Simulation summary

## orthorhombic Hf$_{3}$NSc in Pmn2$_{1}$, No. 31, (021)-oriented surface
r2SCAN results
surface energy σ: 1.89 J/m^2

## monoclinic Cu$_{2}$SSiTe$_{3}$Zn in Cm, No. 8, (221)-oriented surface
r2SCAN+rVV10 results
surface energy σ: 0.53 J/m^2

## Gd2TiO5 in Pnma, (210) surface
r2SCAN+U results
surface energy σ: 0.87 J/m^2

## orthorhombic AlCNSi in Pmn2$_{1}$, No. 31, (130)-oriented surface
r2SCAN results
surface energy σ: 2.55 J/m^2

## triclinic strontium pyroniobate in P-1, No. 2, (100)-oriented surface
r2SCAN results
surface energy σ: 0.57 J/m^2

## hexagonal AlFe$_{3}$Sc$_{2}$ in P6$_{3}$/mmc, No. 194, (11-20)-oriented surface
r2SCAN results
surface energy σ: 1.95 J/m^2

## ScHfRh2 in I4/mmm, (101) surface
r2SCAN results
surface energy σ: 1.81 J/m^2

## orthorhombic Ga$_{2}$SSe$_{2}$ in Imm2, No. 44, (110)-oriented surface
r2SCAN+rVV10 results
surface energy σ: 0.54 J/m^2

## tetragonal Ir$_{3}$NiSi$_{2}$ in P-4m2, No. 115, (101)-oriented surface, NM calculation
r2SCAN results
surface energy σ: 2.11 J/m^2

## hexagonal Al$_{3}$Sb$_{3}$Zr$_{10}$ in P-62m, No. 189, (10-10)-oriented surface
r2SCAN results
surface energy σ: 1.62 J/m^2

## tetragonal TaTi<sub>2</sub>La<sub>2</sub>RbO<sub>10</sub> in P4mm, (101) surface plane
r2SCAN results
surface energy σ: 0.99 J/m^2

## tetragonal Ga$_{2}$SnTe in I-42d, No. 122, (102)-oriented surface
r2SCAN+rVV10 results
surface energy σ: 0.65 J/m^2

## hexagonal GaGdZn in P6$_{3}$/mmc, No. 194, (0001)-oriented surface
r2SCAN results
surface energy σ: 1.20 J/m^2

## ilmenite magnesium metastannate, (0001)-oriented surface
r2SCAN results
surface energy σ: 1.06 J/m^2

## rhombohedral Co$_{3}$Ga$_{2}$Mn$_{3}$ in R3m, No. 160, (01-15)-oriented surface
r2SCAN results
surface energy σ: 2.26 J/m^2

## LuPd2Si in Pnma, (111) surface
r2SCAN results
surface energy σ: 1.58 J/m^2

## triclinic Ca$_{4}$InRh in P-1, No. 2, (010)-oriented surface
r2SCAN results
surface energy σ: 0.65 J/m^2

## Ag2ZnSiTe4 in I-4, (110) surface
r2SCAN+rVV10 results
surface energy σ: 0.56 J/m^2

## Sr3Ga4 in Immm, (001) surface
r2SCAN results
surface energy σ: 0.40 J/m^2

## orthorhombic molybdenum hexafluoride in Pnma, No. 62, (021)-oriented surface
r2SCAN+rVV10 results
surface energy σ: 0.14 J/m^2

## monoclinic HfOZr$_{4}$ in C2/c, No. 15, (40-1)-oriented surface
r2SCAN results
surface energy σ: 2.01 J/m^2

## monoclinic AuBaMg$_{11}$ in C2/m, No. 12, (111)-oriented surface
r2SCAN results
surface energy σ: 0.72 J/m^2

## cubic Mg$_{6}$NiO$_{8}$ in Fm-3m, No. 225, (100)-oriented surface, NM calculation
r2SCAN+U results
surface energy σ: 1.18 J/m^2

## monoclinic Ag$_{2}$GeHgS$_{4}$ in Pc, No. 7, (010)-oriented surface
r2SCAN+rVV10 results
surface energy σ: 0.31 J/m^2